Simulation summary

WNi (Pmma) by PET-OMat-S (machine-learned potential) (remark: without LO-TO splitting) → highest phonon wavenumber at q = 0 (without LO–TO splitting) 244 1/cm
Ce1 In1 Li2 (P4/mmm, no. 123) by PBEsol (remark: without LO-TO splitting) → highest phonon wavenumber at q = 0 (without LO–TO splitting) 347 1/cm
C₂₀H₁₄F₄O₄ (P1̄, no. 2), at 1 GPa by HSE06+D3(BJ) (remark: without LO-TO splitting) → highest phonon wavenumber at q = 0 (without LO–TO splitting) 3280 1/cm
Al3 As1 Te4 Zn1 (P1, no. 1) by PET-OMAD-S (machine-learned potential) (remark: without LO-TO splitting) → highest phonon wavenumber at q = 0 (without LO–TO splitting) 355 1/cm